Li₃PSe₂S₂ [Fmm2]
functional: GGA-PBE
remark: doubtful
mean electron effective mass: 1.10 electron masses

Mg₅CdPb₆O₁₂ [I4mm]
functional: r2SCAN+rVV10
mean electron effective mass: 0.43 electron masses

FeTeS [Pmn2₁]
functional: GGA-PBEsol
remark: doubtful
mean electron effective mass: 1.35 electron masses

Na₄Mg₄SbP₃ [Cm]
functional: BLYP
mean electron effective mass: 0.13 electron masses

HgInGaTe4 [I-4]
functional: GGA-PBEsol
mean electron effective mass: 0.06 electron masses

barium orthostannate [Pbam]
functional: GGA-PBE
mean electron effective mass: 0.39 electron masses

BiSbS₃ [C2/m]
functional: PBEsol+D3
remark: doubtful: the gap is so narrow that the bands may be inverted
mean electron effective mass: 0.17 electron masses

InGaSe₂ [P3̄m1], isolated sheet, 4 layers
functional: PBEsol+D3(BJ)
mean electron effective mass: 0.13 electron masses

Ga₂TaNbO₈ [I4̄2d]
functional: GGA-PBEsol
mean electron effective mass: 0.56 electron masses

ScInAlN3 [P3m1]
functional: GGA-PBE
mean electron effective mass: 0.54 electron masses

Ca₂ScVO₆ [I4/m]
functional: GGA-PBEsol
mean electron effective mass: 0.94 electron masses

Sc₅Al₂InN₈ [Cmm2]
functional: GGA-PBEsol
remark: doubtful
mean electron effective mass: 0.45 electron masses